DFT results

Within GGA-PBE, Mg₄Al₃In (space group R-3m, No. 166) is found to have a mean density of states in a window of roughly ±0.4 eV centred on EF of 0.414 states/eV per atom.

An Au substitutional on Fe (Au_Fe) in BaFe₂Al₉ (space group P6/mmm, No. 191) (16.7% Au-doped) was studied in GGA-PBEsol, where its mean density of states in a window of roughly ±0.4 eV centred on EF equals 0.433 states/eV per atom.

Within GGA-PBEsol, a neutral N vacancy (site 3 of 3) in Hf2Zr3N5 (space group C2/m) (30-atom cell) is found to have a mean density of states in a window of roughly ±0.4 eV centred on EF of 0.336 states/eV per atom.

Within LDA, rock-salt SnAs (space group Fm-3m) is found to have a mean density of states in a window of roughly ±0.4 eV centred on EF of 0.393 states/eV per atom.

CSi5 (space group P-6m2) was studied in GGA-PBEsol, where its mean density of states in a window of roughly ±0.4 eV centred on EF equals 0.153 states/eV per atom.

A P substitutional on Se (P_Se) in rocksalt YSe (12.5% P-doped) was studied in r²SCAN, where its mean density of states in a window of roughly ±0.4 eV centred on EF equals 0.399 states/eV per atom.

A neutral Ti vacancy (V_Ti) in Heusler TiAlRu₂ (32 atoms/cell) was studied in SCAN (remark: doubtful), where its mean density of states in a window of roughly ±0.4 eV centred on EF equals 0.712 states/eV per atom.

Within PW91, TaMoCo₆ (space group P-6m2, No. 187) is found to have a mean density of states in a window of roughly ±0.4 eV centred on EF of 0.954 states/eV per atom.

Within LDA, a Bi substitutional on S (Bi_S) (site 1 of 4) in NbMoS₄ (space group Cm, No. 8) (1 in every 24 substituted) is found to have a mean density of states in a window of roughly ±0.4 eV centred on EF of 0.416 states/eV per atom.

Ti₄Mo₄C₅ (space group Cm, No. 8) was studied in r²SCAN, where its mean density of states in a window of roughly ±0.4 eV centred on EF equals 0.493 states/eV per atom.

Within r²SCAN, a Sb substitutional on Mg (Sb_Mg) (9-fold site) in Li₂Mg₃As₂Se (space group P4/mmm, No. 123) (8.33% Sb-doped) is found to have a mean density of states in a window of roughly ±0.4 eV centred on EF of 0.186 states/eV per atom.

Nb6AlSb (space group Pm-3) was studied in GGA-PBE (remark: doubtful), where its mean density of states in a window of roughly ±0.4 eV centred on EF equals 1.057 states/eV per atom.

Within r²SCAN, a Pd substitutional on Pt (Pd_Pt) in PtNiAl₂ (space group I4/mmm, No. 139) (1 in every 8 substituted) is found to have a mean density of states in a window of roughly ±0.4 eV centred on EF of 0.392 states/eV per atom.

NiSbS (space group P2₁3, No. 198) was studied in GGA-PBEsol, where its mean density of states in a window of roughly ±0.4 eV centred on EF equals 0.455 states/eV per atom.

Within GGA-PBEsol, a neutral Si vacancy (10-fold site) in PdNiSi4 (space group R-3m) (24-atom cell) is found to have a mean density of states in a window of roughly ±0.4 eV centred on EF of 0.289 states/eV per atom.

Within GGA-PBE, Si₇Ge (space group R3, No. 146) is found to have a mean density of states in a window of roughly ±0.4 eV centred on EF of 0.119 states/eV per atom.

A Ti substitutional on Nb (Ti_Nb) in LuNbSe₄ (space group P-6m2, No. 187) (doped at 1 in 4, biaxially strained by -1% in the (0001) plane) was studied in GGA-PBE, where its mean density of states in a window of roughly ±0.4 eV centred on EF equals 0.746 states/eV per atom and its largest atomic spin magnetic moment equals 0.001 μB.

A P substitutional on S (P_S) (site 1 of 3) in Pt₄S₃Se₅ (space group P3m1, No. 156) (1 in every 9 substituted) was studied in vdW-DF-C09, where its mean density of states in a window of roughly ±0.4 eV centred on EF equals 0.179 states/eV per atom.

Within r2SCAN+SOC, a Nb substitutional on Mo (Nb_Mo) (site 1 of 2) in MoN (space group P6₃/mmc, No. 194) (1 in every 16 substituted) is found to have a mean density of states in a window of roughly ±0.4 eV centred on EF of 0.345 states/eV per atom.

Si₅C₃ (space group P3m1, No. 156) was studied in WC, where its mean density of states in a window of roughly ±0.4 eV centred on EF equals 0.179 states/eV per atom.

Within revTPSS, a Si substitutional on Ga (Si_Ga) in Ni₂GaAl (space group P4/mmm, No. 123) (25% Si-doped) is found to have a mean density of states in a window of roughly ±0.4 eV centred on EF of 0.407 states/eV per atom.

A neutral Ru vacancy in RuPdSi4 (space group R-3m) (24-atom cell) was studied in WC (remark: doubtful), where its mean density of states in a window of roughly ±0.4 eV centred on EF equals 0.357 states/eV per atom.

FeCo₃PdNi₃ (space group P-4m2, No. 115) was studied in GGA-PBEsol, where its mean density of states in a window of roughly ±0.4 eV centred on EF equals 1.102 states/eV per atom, its spin polarization near the Fermi level equals -60.01 % and its largest atomic spin magnetic moment equals 2.608 μB.

lautite (CuAsS) was studied in GGA-PBE, where its mean density of states in a window of roughly ±0.4 eV centred on EF equals 0.079 states/eV per atom.